trigonal O14Rb3V5 [P31m, no. 157], for T = 300 K | r2SCAN meta-GGA | phonon thermal conductivity κph in grains of size 100 nm 1.1 W/(m·K) | anharmonic phonon linewidth as a percentage of phonon frequency (weighted by heat capacity) 4.7
quadruple perovskite Cu3Fe4O12Y [Im-3, no. 204], for T = 300 K | r²SCAN+U | phonon thermal conductivity κph in grains of size 100 nm 3.6 W/(m·K) | constant-volume volumetric heat capacity ρc_v 3.17 MJ/(m³ K) | anharmonic phonon linewidth as a percentage of phonon frequency (weighted by heat capacity) 2.9 | third-order force as a percentage of the second-order force for classical thermal displacements 14
orthorhombic B5F3O7Sr [Cmc21, no. 36], for T = 300 K | r2SCAN meta-GGA | phonon thermal conductivity κph in grains of size 100 nm 2.1 W/(m·K) | anharmonic phonon linewidth as a percentage of phonon frequency (weighted by heat capacity) 1.8